Computed values

Calculations on Cs4Li4SeS3 (Cm) with PET-MAD-S 1.6 (machine-learned potential) (remark: doubtful: the cell and its end members may not have kept one structure) yield an excess enthalpy over a mechanical mixture of Cmcm CsLiSe and Cmcm CsLiS of 0.977 meV per atom.
Calculations on a Sn_V center in V₂NiSe₆ (C2/m) (on 1 of 6 sublattice sites) with HSE06+D3(BJ) yield a substitutional energy of 3.04 eV.
Calculations on the (101̄0) C14 Cr₂Nb surface (t_film = 12.6 Å) with GGA-PBEsol yield a DOS within ~0.2 eV of EF of 1.162 states/eV per atom.
Calculations on a Ga_Ge center in La₁₀Ge₃As₃ (P6̄2m) (on 1 of 6 sublattice sites) with HSE yield a DOS within ~0.4 eV of EF of 0.727 states/eV per atom.
With r2SCAN+rVV10, we obtain for a neutral Nb_Ru center (site 2 of 2) in Ru₃Nb₅ (P4/mmm) (Ru-rich environment, 32 atoms per supercell) (remark: doubtful: it includes the strain energy of another functional's geometry) a formation energy of -0.32 eV.
With r²SCAN, we obtain for a neutral V_Na center (5-fold site) in Tl₂Na₃Br₅ (C2/m) (30-atom supercell) a mean outward displacement of first-shell atoms from the defect site of 0.136 Å and a maximum host-atom displacement of 0.238 Å.
With r²SCAN, we obtain for a neutral V_Cu center (next to 10 Cu and 2 Sn) in SnCu₇ (Fm3̄m) (32-atom supercell) a DOS within ~0.4 eV of EF of 0.293 states/eV per atom.
As measured, USb (Fm-3m) has an ordered moment of 2.73 μB (for U). With LDA, we obtain for USb (Pm-3m) a DOS within ~0.4 eV of EF of 2.809 states/eV per atom, a spin polarisation of the electronic states near the Fermi level of 70.66 % and a highest spin moment of any atom of 2.157 Bohr magnetons.